compound  system  functional  remark  bare-surface work function Φ_0 [eV]
bare Al(111) surface  ordered monolayer of the alkyne C20H38 (R-C≡CH → RCC* + ½ H2, R = octadecyl), 3.63 molecules/nm², 1 per cell  BEEF-vdW on rev-vdW-DF2 geometries  not checked against measurements  4.29